## Au2 Ga1 Y3 (space group P4/mmm)
PET-MAD-S 1.6 (machine-learned potential) results
frequency of the lowest Γ-point optical mode (negative values denote imaginary frequencies): 44.95 cm-1

## B1 Cl2 K1 Se3 Zn2 (space group R32)
N12 results
frequency of the lowest Γ-point optical mode (negative values denote imaginary frequencies): -44.82 cm-1
average ε∞: 4.059
directionally averaged long-wavelength refractive index: 2.015
ne − no: -0.422

## Al2 F6 Mo1 Na1 (space group Fm-3m)
SevenNet-0 (machine-learned potential) results
frequency of the lowest Γ-point optical mode (negative values denote imaginary frequencies): -203.6 cm-1

## In3 Ni2 (space group P-3m1), -0.8% [11-20] uniaxial strain
r²SCAN results
frequency of the lowest Γ-point optical mode (negative values denote imaginary frequencies): 112.2 cm-1

## Mg1 Se2 (space group R-3m), (0001) plane strained biaxially by +3.6%
PET-OMat-S (machine-learned potential) results
frequency of the lowest Γ-point optical mode (negative values denote imaginary frequencies): 74.92 cm-1

## H2 Hf1 Se1 (space group R-3m)
MACE-MPA-0+D3(BJ) (machine-learned potential) results
frequency of the lowest Γ-point optical mode (negative values denote imaginary frequencies): 49.45 cm-1

## Si2 V1 (space group Fddd), (100) plane strained biaxially by -1.5%
PBEsol results
frequency of the lowest Γ-point optical mode (negative values denote imaginary frequencies): 199.9 cm-1

## tellurobismuthite (Bi2Te3)
LDA results
frequency of the lowest Γ-point optical mode (negative values denote imaginary frequencies): 42.71 cm-1

## Al3 In2 P5 (space group I-4m2), external pressure of 2 GPa
PET-MAD-S 1.6 (machine-learned potential) results
frequency of the lowest Γ-point optical mode (negative values denote imaginary frequencies): 59.72 cm-1

## Mo1 N1 W1 (space group P4/nmm), lattice parameters set to VMoN values
r²SCAN results
frequency of the lowest Γ-point optical mode (negative values denote imaginary frequencies): 117.7 cm-1

## Ge3 La1 Pt1 (space group I4mm), -1.5% [001] uniaxial strain
HSE06 results
frequency of the lowest Γ-point optical mode (negative values denote imaginary frequencies): 78.96 cm-1

## Cu1 Ga1 Mn1 (space group P63/mmc), +2.4% biaxial strain parallel to (11-20), zero out-of-plane strain
r²SCAN results
frequency of the lowest Γ-point optical mode (negative values denote imaginary frequencies): 76.99 cm-1

## Cu2 Ga1 Mn1 (space group P4/mmm)
PBEsol results
remark: not the ground state
frequency of the lowest Γ-point optical mode (negative values denote imaginary frequencies): 157.9 cm-1

## K1 Li1 Te2 Zn1 (space group P3m1)
PBEsol results
frequency of the lowest Γ-point optical mode (negative values denote imaginary frequencies): 49.63 cm-1

## AuInS2 (space group P-4m2)
PET-OMAD-S (machine-learned potential) results
frequency of the lowest Γ-point optical mode (negative values denote imaginary frequencies): -34.98 cm-1

## Nb1 Se1 (space group P63/mmc)
HSE06 results
frequency of the lowest Γ-point optical mode (negative values denote imaginary frequencies): 134.8 cm-1

## Al1 C2 Ta2 Zr1 (space group P63/mmc)
PET-OMAD-S (machine-learned potential) results
frequency of the lowest Γ-point optical mode (negative values denote imaginary frequencies): 52.64 cm-1

## Ba1 Ca1 Ga4 O8 (space group Imm2), external pressure of 15 GPa
r²SCAN results
frequency of the lowest Γ-point optical mode (negative values denote imaginary frequencies): 110.5 cm-1
average ε∞: 3.412
directionally averaged long-wavelength refractive index: 1.847

## Ge1 Si2 Sn2 (space group R3m), -2.4% uniaxial deformation along [0001], cell otherwise fixed
PBEsol results
frequency of the lowest Γ-point optical mode (negative values denote imaginary frequencies): 33.75 cm-1

## Al3B2As5 (space group R3m), +2.4% biaxial strain in the (10-10) plane
HSE06 results
frequency of the lowest Γ-point optical mode (negative values denote imaginary frequencies): 57.60 cm-1

## WPdPt (space group Cmcm), +2.4% biaxial strain in the (100) plane
EAM (force field) results
frequency of the lowest Γ-point optical mode (negative values denote imaginary frequencies): 34.38 cm-1

## Cd1 S4 Se4 Zn7 (space group P3m1)
r²SCAN results
frequency of the lowest Γ-point optical mode (negative values denote imaginary frequencies): 25.12 cm-1
directionally averaged lattice thermal conductivity κL at 300 K: 6.872 W/(m K)
κL (⊥ c, 300 K): 7.615 W/(m K)
c-axis κ_lat at 300 K: 5.385 W/(m K)
lattice thermal conductivity (κxx + κyy + κzz)/3 at 300 K with one isotope per element: 7.129 W/(m K)

## B19 VPt, -0.8% [010] uniaxial strain
PBEsol results
frequency of the lowest Γ-point optical mode (negative values denote imaginary frequencies): 95.63 cm-1

## Al1 Pd1 (space group P213), shear strain of +0.75% between the [110] and [001] directions
PBEsol results
frequency of the lowest Γ-point optical mode (negative values denote imaginary frequencies): 130.9 cm-1